| crystal | symmetry | case | functional | remark | result |
|---|---|---|---|---|---|
| NbN | Fm-3m | in tension along [211], other stresses relaxed | DFT-PBEsol | in r2SCAN the structure is unstable, or nearly so, even before it's strained | σ_true at 15% tensile strain 27.5 GPa; σ_true at 17.5% tensile strain 32.7 GPa; σ_true at 20% tensile strain 37.1 GPa; σ_true at 22.5% tensile strain 40.2 GPa; σ_true at 25% tensile strain 41.2 GPa; σ_true at 26.2% tensile strain 40.8 GPa |
| CoAl | Pm3̄m | in uniaxial strain normal to (100), lateral lattice held | RPBE | - | σ_true at 1.2% tensile strain 2.96 GPa; σ_true at 3% tensile strain 6.70 GPa; σ_true at 6% tensile strain 11.8 GPa; σ_true at 9% tensile strain 16.0 GPa; σ_true at 12% tensile strain 19.4 GPa; σ_true at 15% tensile strain 22.0 GPa |